DFT results

- a-In–Ga–Zn–O with cation ratio In:Ga:Zn = 3:1:2, In atom (bonded to 6 O; 3.63 Å from the defect) at an O vacancy with one H 3.6 Å away (charge -1; as H on metal; the missing O was bonded to 3 In and 1 Ga; the metals nearest to the vacant site are Zn at 1.5 Å, Ga at 1.6 Å, In at 2.5 Å, Zn at 2.8 Å and Zn at 3.5 Å): LAK on r2SCAN geometries (remark: such values missed their lab check, which had only other elements; a learned potential made the glass; it may ionize in a larger cell; metals trap two of the electrons, and in HSE06 such forms are almost never as stable as charge +1) C_Q(¹¹⁵In) -174 MHz